{"formula": "N2 O1 Si2", "case": "primary knock-on oxygen atom, sinoite-type, a > b > c, coordinated by 2 Si, 200-atom cell, T = 0 K, initial velocity ~3° off [01̄0], 100° from a bond vector toward a neighbor, one run at a recoil energy of 13.1 eV", "xc": "r2SCAN molecular dynamics", "shortest O-Si interatomic distance in the supercell during the trajectory [Å]": 1.54, "minimum Si–Si distance reached in the cell [Å]": 2.46}